Computed values

rock-salt TiC [Fm-3m], La substituting for Ti, 1 in 16; r2SCAN; density of states within about 0.4 eV of the Fermi level 0.179 states/eV per atom
B2Rh2Sr(010) [No. 70], thickness t = 9.3 Å; PBEsol+DMFT; largest lasting moment of a d shell in the paramagnet 0.035 μB; largest instantaneous moment of a d shell 1.207 μB; mass enhancement of the quasiparticles 1.035
Ag2Ba2Cu2S3Se [No. 8]; LDA; volume 21.0 Å³/atom
Br6K2Ru(110) [No. 12], thickness t = 11.7 Å; r2SCAN; electron affinity 5.61 eV
trititanium aluminide [No. 194], point defect Mo(Ti), 1-in-18 replacement; SevenNet-0 (machine-learned potential); substitution energy -0.26 eV
Ga3N6Sc2Y [No. 12], point defect V(N)^0 (site 1 of 2), 36 atoms per supercell, pure elements as reference; r2SCAN+D3(BJ); formation energy 3.88 eV
Fe25Ir2 [No. 139], intermediate pair; PBEsol (remark: doubtful: the cells may be in different spin or electronic states, so their differences needn't come from the stated change); interaction energy of the pair (negative for attraction) 0.029 eV
AgAu3Sn [No. 15], point defect V(Sn)^0, 30 atoms per supercell, pure elements as reference; SG4 (remark: doubtful: it includes the strain energy of another functional's geometry); formation energy 1.42 eV